Computed values

Within PBEsol, ZrCo6Ge4Si2 (P-6m2) is found to have a unit cell dimension a of 4.948 Å, a lattice parameter c of 7.602 Å, a theoretical density of 8.153 g/cc and an avg. NN distance rNN of 2.398 Å.
CrMn2 (Fd-3m) (fixed WMn2 cell) was studied in r2SCAN, where its avg. NN distance rNN equals 2.480 Å and its average Cr-site bond length (16 nearest neighbors) equals 2.781 Å.
Within r2SCAN, InAl3O6 (C2/m) is found to have an Al-site bond distance averaged over the first neighbor shell of 1.872 Å.
Within DD-RSH-CAM, Mg3SSe2 (Immm) is found to have a computed energy band gap of 3.16 eV.
Ag4NiIn3 (P2/m) (+2% biaxial strain in the (100) plane) was studied in r2SCAN, where its unit cell dimension a equals 4.624 Å, its b equals 3.453 Å, its lattice parameter c equals 9.588 Å, its theoretical density equals 9.184 g/cc, its avg. NN distance rNN equals 2.777 Å and its d_min(Ag–first shell) equals 2.869 Å.
Within TM, Cr3Ir (Immm) is found to have a DOS within ~0.2 eV of EF of 1.081 states/eV per atom and a mean magnitude of the group velocity on the Fermi surface of 2.936 10⁵ m/s.
C4H3BrN2 (P21/c) (2 GPa) was studied in r²SCAN+D3(BJ), where its lowest Γ-point phonon frequency excluding acoustic modes (imaginary reported as negative) equals 31.62 cm^-1.
Within rev-vdW-DF2, MnRhCl6 (C2) (120° spin spiral) (remark: doubtful: the gap is so narrow that the bands may be crossed or inverted) is found to have a computed energy band gap of 0.10 eV.
Within r²SCAN+D3(BJ), As2SeOBr2 (Pm) is found to have a cell volume per atom of 24.5 Å³ per atom.
UPt2In (Fm-3m) was studied in HSE06 (remark: not the ground state), where its computed energy band gap equals 0.00 eV.
Zr2SiGeO8 (Pmma) was studied in HSE06, where its theoretical density equals 5.349 g/cc, its avg. NN distance rNN equals 1.888 Å, its unit cell dimension a equals 6.416 Å, its b equals 3.012 Å, its lattice parameter c equals 13.21 Å and its average Zr-site bond length (6 nearest neighbors) equals 2.073 Å.
VPbO2 (R-3m) (moments aligned ↑↑↓↓) was studied in r2SCAN, where its DOS within ~0.4 eV of EF equals 0.494 states/eV per atom and its largest local spin magnetic moment μ_spin equals 1.625 μB.